Calculated properties

Compound  Space group  Case  lab value  Method  Remark  Result
Ga2Al2N3P  P3m1  +2.4% uniaxial strain along [1-100], other dimensions held  -  PBEsol  -  average DOS within approximately ±0.2 eV of the Fermi level 0.058 states/eV per atom; total energy per atom referenced to zero strain 5.457 meV atom⁻¹; uniaxial stress (+ tensile, − compressive) 5.833 GPa
TaLiSe3  R3c, rhombohedral  -  -  HSE06  -  cell length a 6.581 Å; length of lattice vector c 17.58 Å; mass density 6.417 g/cm³; mean distance to the closest neighbouring atom 2.471 Å; average bond length from Ta to its 6 closest atoms 2.580 Å
GaCsSbH  P3m1, trigonal  -  -  SevenNet-l3i5+D3(BJ) (machine-learned potential)  -  V/N 27.6 Å³/atom
CoGe2  Fm-3m  -  -  HSE06  -  wavenumber of the lowest-lying optical phonon at the Brillouin zone centre (negative if imaginary) 182.3 cm-1
AlCoTa  Imma, orthorhombic  -  -  GAM  -  average DOS within approximately ±0.2 eV of the Fermi level 1.200 states/eV per atom
Bi4Au3CuAg4  I-42m, tetragonal  -  -  HISS  -  average DOS within approximately ±0.4 eV of the Fermi level 0.256 states/eV per atom
Mo2TaZr  Fm-3m, cubic  -  -  optB88-vdW  -  V/N 17.6 Å³/atom
YLa2Al  P4/mmm, tetragonal  on the lattice of MgLa2Y  -  PET-OMAD-S (machine-learned potential)  doubtful: it relaxed to a cell whose proportions differ from the given one's by over 8%  wavenumber of the lowest-lying optical phonon at the Brillouin zone centre (negative if imaginary) -69.76 cm-1
Al2InPAs2  I-4m2, tetragonal  -3% uniaxial strain along [110]  -  LDA  -  V/N 22.8 Å³/atom
Zn2AgY  Fm-3m, cubic  -  -  PBEsol  -  average DOS within approximately ±0.2 eV of the Fermi level 0.354 states/eV per atom; mean magnitude of the group velocity on the Fermi surface 6.337 10⁵ m/s; arithmetic mean of the Voigt and Reuss shear moduli 31.71 GPa; Hill-averaged Young's modulus 84.86 GPa; directionally averaged bare plasma frequency 4.699 eV; direction-averaged ρλ 15.09 10⁻¹⁶ Ω m²
V2Se2BrCl  Pm  -  -  r2SCAN+D3(BJ)  -  highest spin magnetic moment among all atomic sites 1.971 μB
SnZrTi2S8  Cm, monoclinic  -  -  rVV10  -  average DOS within approximately ±0.4 eV of the Fermi level 0.159 states/eV per atom; ω_max(Γ) of the simulation cell 352.2 cm-1
TaAl2  P4/mmm  -  -  AM05  -  V/N 20.8 Å³/atom
Ga4ScZr2HfSb4  Imm2, orthorhombic  -  -  r²SCAN  -  V/N 21.8 Å³/atom
ZnO  R3m, rhombohedral  +4.5% uniaxial strain along [0001], other dimensions held  unstrained ZnO (hexagonal): band gap 3.3 eV (298 K, direct, approximate)  LAK  -  calculated band-gap energy 1.28 eV
Sc2S2Te  Immm, orthorhombic  -  -  PET-OMAD-S (machine-learned potential)  -  B_0 50 GPa
Sr2SiF8  C2/m, monoclinic  -  -  PBEsol  doubtful  directionally averaged hole effective mass (harmonic mean) 2.558 mₑ
Co4S3OCl4  P3m1, trigonal  on the lattice of Ir4S3OCl4  -  r2SCAN+rVV10  doubtful  wavenumber of the lowest-lying optical phonon at the Brillouin zone centre (negative if imaginary) -114.1 cm-1
WY2N4  Fddd, orthorhombic  -  -  r²SCAN  -  V/N 14.9 Å³/atom
CdCu2I4  I-42m, tetragonal  -  -  rMS-RPBEl  -  directionally averaged hole effective mass (harmonic mean) 0.729 mₑ
Ba5In  P4/mmm  -2.4% biaxial strain in the (100) plane  -  r²SCAN  without LO-TO splitting  highest optical phonon frequency at Γ 88 cm-1
Cd2CaCs2S4  C2/m, monoclinic  +1.2% uniaxial strain along [100]  -  PBEsol  -  wavenumber of the lowest-lying optical phonon at the Brillouin zone centre (negative if imaginary) 41.16 cm-1; ε_∞ (isotropic average) 4.802; orientationally averaged refractive index in the long-wavelength limit 2.191
Be4SO3  Amm2  -  -  r²SCAN  -  wavenumber of the lowest-lying optical phonon at the Brillouin zone centre (negative if imaginary) 143.5 cm-1; ε_∞ (isotropic average) 3.650; orientationally averaged refractive index in the long-wavelength limit 1.911
ordered BeS0.5Se0.5  P-4m2, tetragonal  +1.6% uniaxial strain along [110]  -  PBEsol  -  calculated band-gap energy 2.29 eV
WTiSSe3  P3m1, trigonal  -  -  HSE06+D3(BJ)  -  single-crystal elastic constant C33 77.77 GPa; single-crystal elastic constant C44 18.99 GPa; ν_VRH 0.234
Cd2Cs2SPo2  C2/m, monoclinic  -  -  PET-MAD-S 1.6 (machine-learned potential)  -  V/N 39.2 Å³/atom
Al2Ni  Fm-3m, cubic  -  -  LDA  doubtful: it includes the strain energy of another functional's geometry  formation enthalpy -0.48 eV atom⁻¹
NbCr2C2N  Amm2  -  -  HSE06  -  wavenumber of the lowest-lying optical phonon at the Brillouin zone centre (negative if imaginary) 286.3 cm-1
SrMoO4  P21/m  -  -  HSE06  -  ω_max(Γ) of the simulation cell 954.5 cm-1
ordered CsNa0.5Li0.5Te0.5Se0.5  I212121, orthorhombic  -  -  optB88-vdW  doubtful: it includes the strain energy of another functional's geometry  formation enthalpy -1.18 eV atom⁻¹
ordered Cs0.5Rb0.5AuClF2  Cm, monoclinic  -  -  HSEsol+SOC  -  wavenumber of the lowest-lying optical phonon at the Brillouin zone centre (negative if imaginary) 30.98 cm-1
Al4Pt2Ru  R-3m, rhombohedral  -  -  PBEsol  -  B_0 177 GPa